At the r²SCAN+rVV10 level, the band of the In-O stretch of O bonded to Hf and In (one mode per cell) at the reacting site after the step Hf-O-H* + InMe3 → Hf-O-InMe2* + CH4 (earlier: HfCl4 binds at O-H and loses Cl as HCl, then H2O replaces the grafted group's Cl with OH, releasing HCl (three times)) on OH-terminated α-cristobalite SiO2(101) with 4.9 single Si-OH groups per nm² (cell area 1.6 nm²) (remark: such values missed their lab check in r2SCAN+rVV10; the product may have lower forms; less sure, as it couples to atoms that were held) shows a harmonic frequency of 454 cm⁻¹.